Simulation summary

Formula  Space group  System  Method  Remark  Result
MgLaNi2P2  P-3m1, No. 164  -  r2SCAN  -  unit cell dimension a 3.975 Å; c 7.019 Å
Hf4O  Pm-3m, No. 221  Ti-on-Hf substitution (Ti_Hf) (14-fold site), sublattice concentration 1/32  r2SCAN  -  unit cell dimension a 4.482 Å; ⟨d⟩ from the doped site to its 2 NNs 2.185 Å; relative variation of the volume per atom -0.684 %
CoNi3Al4  Cmmm, No. 65  Zn-on-Al substitution (Zn_Al), 4.17% Zn doping  PBEsol  -  unit cell dimension a 5.692 Å; lattice constant b 11.48 Å; c 2.843 Å; ⟨d⟩ from the doped site to its 8 NNs 2.491 Å; relative variation of the volume per atom -0.093 %
HfPtGe  P31m, No. 157  Co-on-Pt substitution (Co_Pt), sublattice concentration 1/9  r2SCAN  doubtful: the cells may differ in a second way, such as a distortion that only some of them made, so their differences needn't come from the stated change  unit cell dimension a 6.660 Å; ⟨d⟩ from the doped site to its 12 NNs 2.824 Å
Al6Ge5  R-3c  Ni substituting for Al, 1 in 24  r2SCAN  -  unit cell dimension a 11.36 Å; c 11.69 Å; ⟨d⟩ from the doped site to its 5 NNs 2.432 Å; relative variation of the volume per atom -0.997 %
Mg7In  C2/m  Ag substituting for In, 1 in 4  r2SCAN  -  unit cell dimension a 6.306 Å; lattice constant b 6.299 Å; c 9.459 Å; ⟨d⟩ from the doped site to its 12 NNs 3.086 Å; relative variation of the volume per atom -1.382 %
TiPdSi2  P4/mmm, No. 123  Ga-on-Pd substitution (Ga_Pd), 25% Ga doping  PBEsol  -  unit cell dimension a 3.961 Å; c 3.550 Å; ⟨d⟩ from the doped site to its 12 NNs 2.718 Å; relative variation of the volume per atom 0.758 %
Ta8Nb2C5  P-1  Hf substituting for Ta (site 1 of 4), 1 in 16  r2SCAN  -  unit cell dimension a 3.122 Å; lattice constant b 7.348 Å; c 9.632 Å; ⟨d⟩ from the doped site to its 3 NNs 2.253 Å; relative variation of the volume per atom 0.785 %
Sc8Si3Te4Se  R-3m, No. 166  -  r2SCAN  -  unit cell dimension a 7.986 Å; c 20.03 Å
La2Pt6Zn  -  (0001) film, about 12 Å thick (on the ordered crystal's own axes)  PBEsol  -  unit cell dimension a 5.624 Å; average nearest-neighbor distance 2.628 Å; thickness d from the bottommost to the topmost atom 9.821 Å
Zr4Co7Ge6  Im-3m, No. 229  Cd-on-Zr substitution (Cd_Zr), sublattice concentration 1/8  r2SCAN  -  unit cell dimension a 7.827 Å; ⟨d⟩ from the doped site to its 12 NNs 2.797 Å; relative variation of the volume per atom 0.062 %
Ru2Si  Pnma, No. 62  Pd-on-Ru substitution (Pd_Ru) (site 2 of 2), sublattice concentration 1/16  r2SCAN  -  unit cell dimension a 5.300 Å; lattice constant b 3.990 Å; c 7.402 Å; ⟨d⟩ from the doped site to its 13 NNs 2.714 Å; relative variation of the volume per atom 0.460 %
Nb2Mo3Si10  Fmmm, No. 69  -  r2SCAN  -  unit cell dimension a 4.578 Å; lattice constant b 7.960 Å; c 22.82 Å; calculated density 6.026 g/cm^3; average nearest-neighbor distance 2.622 Å; shortest interatomic distance d_min 2.604 Å
In5Ga3Se8  Pm, No. 6  S-on-Se substitution (S_Se) (site 8 of 8), 6.25% S doping  r²SCAN+D3(BJ)  doubtful: differences from other cells or methods may come from unequal k-meshes, smearings or other settings  unit cell dimension a 6.775 Å; lattice constant b 3.905 Å; c 16.59 Å; relative variation of the volume per atom -0.656 %
RbLiSnCl6  P312, No. 149  -  HSE06  -  unit cell dimension a 6.580 Å; c 7.355 Å; calculated density 2.552 g/cm^3; average nearest-neighbor distance 2.560 Å; average distance from Cl to its 2 nearest neighbors 2.516 Å
GaB2P2Sb  P3m1  -  r2SCAN  -  unit cell dimension a 3.602 Å; c 8.898 Å
BaSrCuSb  F-43m, No. 216  -  r2SCAN  -  unit cell dimension a 8.058 Å; calculated density 5.208 g/cm^3; average nearest-neighbor distance 3.489 Å; average distance from Cu to its 8 nearest neighbors 3.489 Å
TiPt7  C2/m, No. 12  -  r2SCAN  -  unit cell dimension a 5.548 Å; lattice constant b 5.547 Å; c 8.364 Å
alpha-Ti  -  substitutional Ir atom (Ir_Ti), sublattice concentration 1/36  r2SCAN  -  unit cell dimension a 2.923 Å; c 4.633 Å; ⟨d⟩ from the doped site to its 12 NNs 2.860 Å; relative variation of the volume per atom -1.008 %
Hg3AsS4Br  P6_3mc, No. 186  In-on-Hg substitution (In_Hg), sublattice concentration 1/12  r2SCAN  -  unit cell dimension a 7.529 Å; c 9.523 Å; ⟨d⟩ from the doped site to its 3 NNs 2.549 Å; relative variation of the volume per atom 0.527 %
MgCdZn2O4  I-42m, No. 121  -  r2SCAN  -  unit cell dimension a 4.726 Å; c 9.201 Å
Sr2Zn3Al4Si  P-4m2, No. 115  -  r2SCAN  -  unit cell dimension a 4.308 Å; c 11.01 Å
CsLiMnTe2  I-4m2, No. 119  Ga-on-Mn substitution (Ga_Mn), sublattice concentration 1/5  r2SCAN  not the ground state  unit cell dimension a 4.608 Å; c 15.63 Å; ⟨d⟩ from the doped site to its 4 NNs 2.828 Å; relative variation of the volume per atom 0.267 %
VTe4  P4/nbm  -  r²SCAN+D3(BJ)  -  unit cell dimension a 6.271 Å; c 7.158 Å; calculated density 6.624 g/cm^3; average nearest-neighbor distance 2.857 Å; average spacing between neighboring layers 7.157 Å
Mg2YSi2  P4/mmm, No. 123  -  r2SCAN  -  unit cell dimension a 4.172 Å; c 5.771 Å
Sr3BeN2O  P4/mmm, No. 123  Li-on-Be substitution (Li_Be), sublattice concentration 1/4  r2SCAN  -  unit cell dimension a 3.749 Å; c 8.678 Å; ⟨d⟩ from the doped site to its 2 NNs 1.842 Å; relative variation of the volume per atom 1.383 %
Cu2CdGeS3Te  Cm, No. 8  As-on-S substitution (As_S) (site 1 of 2), sublattice concentration 1/12  r2SCAN  -  unit cell dimension a 8.084 Å; lattice constant b 7.939 Å; c 6.733 Å; ⟨d⟩ from the doped site to its 4 NNs 2.409 Å; relative variation of the volume per atom 0.843 %
laitakarite (Bi4Se3)  -  Rh-on-Bi substitution (Rh_Bi) (6-fold site), sublattice concentration 1/16  r²SCAN+D3(BJ)  -  unit cell dimension a 4.249 Å; c 39.70 Å; ⟨d⟩ from the doped site to its 6 NNs 2.573 Å; relative variation of the volume per atom -3.397 %
Sr2LaRh4Sb3  P-4m2, No. 115  -  r2SCAN  -  unit cell dimension a 4.601 Å; c 10.99 Å
Hf4In2BN  P-3m1  C substituting for B, 1 in 4  r2SCAN  -  unit cell dimension a 3.333 Å; c 14.70 Å; ⟨d⟩ from the doped site to its 6 NNs 2.269 Å; relative variation of the volume per atom -0.940 %
Hf4Co7Si6  Im-3m, No. 229  Al-on-Co substitution (Al_Co) (6-fold site), sublattice concentration 1/14  r2SCAN  -  unit cell dimension a 7.691 Å; ⟨d⟩ from the doped site to its 6 NNs 2.603 Å; relative variation of the volume per atom 2.268 %
Ag4BC23F20  Imm2, No. 44  -  r²SCAN+D3(BJ)  -  unit cell dimension a 9.913 Å; lattice constant b 11.02 Å; c 11.34 Å